First-principles data

Formula & Symmetry & Case & Theory & Remark & Ideal hydrostatic tensile strength (first maximum of the true stress) [GPa] & Mean linear engineering strain at peak stress [%] \\
\hline
rhombohedral GeTe & R3m, No. 160 & polar rhombohedral structure, in hydrostatic tension & PBEsol & not checked against measurements; the functionals may not fail in the same way & 3.98 & 6.7 \\